Calculated properties

compound  functional  remark  result
single Co adatom on a single pseudomorphic layer of Ni on Cu(111)  GGA-PBEsol  the added element's arrangement is assumed  closest Ni separation at the diffusion saddle point (lowest-barrier hop) 2.15 Å; saddle-point height over the outermost atom of the clean surface, lowest-energy hopping path 1.53 Å; net atomic charge from Bader analysis at the saddle of the easiest hop 0.19 e; unsigned Hirshfeld spin moment of the adatom in the transition state for the easiest hop 2.19 Bohr magnetons
Cl adatom on Ni(100)  RPBE  -  minimum adatom–Ni distance in the ground-state adsorption geometry 2.41 Å; elevation above the unadsorbed surface's outermost atom at the energetically lowest site 1.62 Å; Bader charge at the lowest-energy site -0.52 e; absolute Hirshfeld spin moment of the adatom at its most stable site 0.07 Bohr magnetons